NbPtS2Se2 (Pm), sheet, 5 layers; r²SCAN+D3(BJ); density of states within about 0.2 eV of the Fermi level 0.514 states/eV per atom
Mn (P63/mmc); WC; density of states within about 0.2 eV of the Fermi level 1.358 states/eV per atom
LaPdGeP (P4/nmm), (100) surface plane, film 6.2 angstroms in thickness; DFT (PBEsol); density of states within about 0.2 eV of the Fermi level 0.564 states/eV per atom
HfZr2Cr2N5 (C2/m), (010) surface plane, film 8.9 angstroms in thickness; hybrid DFT (HSE06); density of states within about 0.2 eV of the Fermi level 0.163 states/eV per atom; spin polarisation near the Fermi level -8.09 %; largest spin moment on one atom 3.114 μB